Calculated properties

1. gaseous As(NH2)(OtBu)2, name: aminobis(tert-butoxy)arsine: ωB97M-V//ωB97X-D3(BJ) O 2p share of the orbital emptied by vertical ionization 46 %, As 4p share of the orbital emptied by vertical ionization 21 %, As 4s share of the orbital emptied by vertical ionization 12 %, C 2p share of the orbital emptied by vertical ionization 9 %, N 2p share of the orbital emptied by vertical ionization 5 %, root-mean-square radius of the orbital emptied by vertical ionization 2.0 Å